Simulation summary

## transition state in the aqueous oxidation of the Ge-H bond of GeH2(GeH3)-H (a cluster model of germanium) by H2O2 with NH3, 3 further explicit waters, etchant at 1 mol/L, its parts already together, one-step oxidation; at this point: Ge-O forms, H-O forms, Ge-H breaks, O-O breaks and H transfer
B3LYP-D4/C-PCM results
Ge(central)–H(leaving) bond length: 1.656 Å
absolute value of the imaginary frequency: 771 1/cm
d(Ge–O) of the forming bond: 2.850 Å
∠(forming bond, bond to LG): 13 °

## the transition state of the gas-phase oxidative addition RhCl(PF3) + GeH4 → RhH(GeH3)Cl(PF3), triplet path, step 2 of 2
ωB97X-D3(BJ) results
germanium–hydrogen distance for the bond that the reaction cleaves: 3.49 Å
Mayer bond order of the Ge–H bond broken in the reaction: 0.00
d(Rh–Ge) for the bond formed by the reaction: 2.38 Å
Mayer bond index of the Rh-Ge bond that the reaction creates: 0.90
d(Rh–H) for the bond formed by the reaction: 1.66 Å
Mayer bond index of the Rh-H bond that the reaction creates: 0.86

## TS of the protolysis GeHI3(g) + HI(g) → GeI4(g) + H2(g), reaction path with spin multiplicity 1
ωB97X-D3(BJ) results
breaking Ge–H bond length: 1.78 Å
Mayer bond index of the breaking Ge···H bond: 0.38
breaking H–I bond length: 2.05 Å
Mayer bond index of the breaking H···I bond: 0.30
bond-forming Ge···I distance: 2.96 Å
Mayer bond order of the forming Ge-I bond: 0.58